Calculated properties

HSE06 on r2SCAN geometries run on amorphous InGaZnO₄ generated with a cooling rate of 270 K/ps, In atom (bonded to 5 O; to 6 O without the defect; 2.09 Å from the defect) at an O vacancy holding one H (charge +1; as H on metal; the missing O was bonded to 2 In and 1 Ga; nearest metals Ga at 1.9 Å, In at 2.1 Å, In at 2.5 Å, Ga at 3.5 Å and In at 3.5 Å) (remark: such values missed their lab check, which had only other elements; a learned potential made the glass) finished: nuclear quadrupole interaction constant C_Q(¹¹⁵In) = 336 MHz